Computed values

At the r²SCAN level, ordered CoAl0.5Ga0.5 in Fm-3m shows a density of states within about 0.4 eV of the Fermi level of 0.502 states/eV per atom.

According to AM05, AlCu6Ag5 in Cm (remark: doubtful) has a density of states within about 0.4 eV of the Fermi level of 0.274 states/eV per atom.

According to OFR2, cubic perovskite strontium ferrate(IV) in Pm-3m has a density of states within about 0.4 eV of the Fermi level of 0.240 states/eV per atom, a spin polarisation near the Fermi level of -33.04 % and a largest spin moment on one atom of 2.832 μB. When SrFeO3 (Pm-3m) is measured, the ordered moment is 2.7 μB (perovskite, for Fe, 77 K, helical spin structure).

At the HSE level, the Pb(Sn) defect in SnAg7 in Fm-3m (1 of 4 replaced) (remark: doubtful) shows a density of states within about 0.4 eV of the Fermi level of 0.260 states/eV per atom.